DFT results

Task: estimate the DFT (PBE) result for CoRh6Mn5C3 [Pmma, no. 51].
Answer: maximum local spin moment 3.750 μ_B

Task: estimate the SevenNet-l3i5 (machine-learned potential) result for Mg4SnGeSi2O12 [P1] (+2% biaxial strain in the (100) plane).
Answer: strain-induced change in total energy 4.071 meV atom⁻¹ and mean in-plane stress σ∥ (positive = tensile) 2.553 GPa